Calculated properties

## copper chromium selenide CuCrSe2 [R3m], (11-20) surface, 5.5 Å thick film
r²SCAN results
near-Fermi-level density of states (DOS, window half-width ≈ 0.2 eV): 0.365 states/eV per atom
spin polarization near EF: 99.99 %
largest single-site spin moment (m_max): 3.414 Bohr magnetons

## hafnium vanadium telluride HfVTe4 [P2/m]
LDA results
near-Fermi-level density of states (DOS, window half-width ≈ 0.2 eV): 0.613 states/eV per atom
spin polarization near EF: 63.59 %
largest single-site spin moment (m_max): 1.300 Bohr magnetons

## gallium tin telluride GaSnTe2 [P4/mmm], (110) surface, 6.1 Å thick film
r²SCAN results
near-Fermi-level density of states (DOS, window half-width ≈ 0.2 eV): 0.466 states/eV per atom

## titanium silicide TiSi, (100)-oriented slab, roughly 7 Å in thickness, outermost Ti sites occupied by V
WC results
near-Fermi-level density of states (DOS, window half-width ≈ 0.2 eV): 0.886 states/eV per atom
spin polarization near EF: 14.32 %
largest single-site spin moment (m_max): 0.209 Bohr magnetons

## Ni-Al compound Ni3Al4 [C2/m], (001) surface, 4.6 Å thick film
PBEsol results
near-Fermi-level density of states (DOS, window half-width ≈ 0.2 eV): 0.584 states/eV per atom

## Hf3ZrCN [Amm2], (010) surface, 7.5 Å thick film
PBEsol results
near-Fermi-level density of states (DOS, window half-width ≈ 0.2 eV): 0.821 states/eV per atom

## MgAl2 [P-3m1], (0001) surface, 7.2 Å film
LDA results
near-Fermi-level density of states (DOS, window half-width ≈ 0.2 eV): 0.605 states/eV per atom

## InAlAs2 [P-3m1], (10-10) surface, 6.7 Å film
r²SCAN results
remark: doubtful
near-Fermi-level density of states (DOS, window half-width ≈ 0.2 eV): 0.342 states/eV per atom